Calculated properties

Compound & Space group & Case & Theory & Result & expt. \\
\hline
monoclinic CoIr2Ni5Si8 & Pm, #6 & - & r2SCAN & mean distance from Ir to its 10 nearest neighbours 2.570 Å & - \\
NaMgAs & P4/nmm & (001) surface, 14.2 Å film & PBEsol & mean distance to the nearest neighbour 2.823 Å; distance between the film's outermost nuclei 12.10 Å; shortest distance between two atoms 2.681 Å & - \\
(110)-oriented tetragonal C3NbTaTi surface & I4mm, #107 & film thickness 6.7 Å & PBE & work function 3.55 eV & - \\
monoclinic Al6Ga & C2/m, #12 & - & PBEsol & volume 16.4 Å³ per atom & - \\
(10-11)-oriented rhombohedral PtTe surface & R-3m, #166 & film thickness 13.5 Å & PBEsol & density of states within about 0.2 eV of the Fermi level 0.543 states/eV per atom & - \\
monoclinic AgCuGeSe3 & Cm, #8 & - & PBE & lattice constant a 13.48 Å; lattice constant b 4.109 Å; lattice constant c 5.857 Å; density 5.457 g/cm³; mean distance to the nearest neighbour 2.448 Å; β of the conventional cell 115.6 ° & - \\
tetragonal ScNbO4 (scandium niobate) & I4_1/a, #88 & - & PBE & formation energy -3.05 eV per atom & - \\
rhombohedral AlIn2N7Sc4 & R3m, #160 & neutral V_In center (site 2 of 2), 42-atom supercell, referenced to the pure elements & SevenNet-l3i5 (machine-learned potential) & formation energy 2.26 eV & - \\
cubic perovskite barium zirconate & - & Nb_Zr center, 25% Nb doping & LDA & lattice constant a 4.127 Å; mean distance from the doped site to its 6 nearest neighbours 2.013 Å; change in volume per atom -1.861 % & - \\
Ga4AlP5 & R3m & (11-20) surface, 3.9 Å film & PBEsol & surface energy 0.73 J/m² & - \\
(001)-oriented rutile hafnium oxide surface & - & film thickness 11.2 Å & RPBE & electron affinity 1.41 eV & HfO2 (phase not stated): electron affinity 2.5 eV \\
monoclinic AlGa3In2N6 & Cm, #8 & neutral Al_i center, supercell of 36 atoms & PBE & calculated widest gap near the Fermi level 0.461 eV; calculated gap between filled and empty levels 0.000 eV & - \\
monoclinic Be2Br3Cl & Cm, #8 & - & r2SCAN+rVV10 & hole mass (harmonic mean over directions) 3.204 m_e & - \\
(010)-oriented monoclinic NbP2Ta surface & Pc, #7 & film thickness 9.4 Å & optB88-vdW & work function 3.91 eV & - \\
monoclinic Al3InN4 & C2/m, #12 & - & PBEsol & volume 9.5 Å³ per atom & - \\
hexagonal HfSe2 (hafnium diselenide) & P6_3/mmc, #194 & 2D slab, 1-layer-thick film & r2SCAN & electron affinity 5.47 eV & - \\